When H2* → 2 H* on Cp-precovered Ru(10-15) (2.4 Cp/nm²) (supercell area of 1.69 nm²) is calculated with r²SCAN+rVV10//rev-vdW-DF2 (remark: not checked against measurements; the search may have missed a lower arrangement of the layer), the reaction energy with each species adsorbed separately is -0.70 eV.
When the H-transfer step from adsorbed CH2N to the Mo(111) surface, CH2N* → HCN* + H* is calculated with rev-vdW-DF2 (remark: not checked against measurements), the reaction energy with each species adsorbed separately is -0.44 eV.